DFT results

PBEsol on rescaled r2SCAN geometries run on TiN (Fm-3m, No. 225), bound H–vacancy pair, with the vacancy on the N site,, N vacancy creation plus H insertion beside 6 Ti, chemical potentials set by H₂ gas and pure nitrogen (remark: not checked against measurements) finished: solution energy E_sol excluding zero-point energy = 2.27 eV, solution energy including r2SCAN zero-point energy = 2.30 eV
PBEsol on rescaled r2SCAN geometries run on Ir (Fm-3m, No. 225), phosphorus in an interstitial position (Pᵢ), preferred site, P with 6 Ir nearest neighbors, PH₃ as P source and H₂ as by-product (remark: not checked against measurements; the small cell strains the interstitial, raising its energy) finished: solution energy E_sol excluding zero-point energy = 3.43 eV, solution energy including r2SCAN zero-point energy = 3.29 eV
PBEsol on rescaled r2SCAN geometries run on Os (P63/mmc), interstitial O, most stable site, O next to 4 Os, O taken from O2 gas (remark: the same calculation in r2SCAN missed its lab check on heats of solution) finished: solution energy E_sol excluding zero-point energy = 2.53 eV, solution energy including r2SCAN zero-point energy = 2.62 eV
DFT-r2SCAN run on sodium interstitial in amorphous Zn₂SiO₄, q = +1, EF = Eg/2 above the VBM, average of the lowest-energy sites of all cells (remark: not checked against measurements; a learned potential made the glass; the glass settled further in some cells) finished: insertion energy relative to bulk Na = -3.00 eV, insertion energy relative to an isolated Na atom = -4.08 eV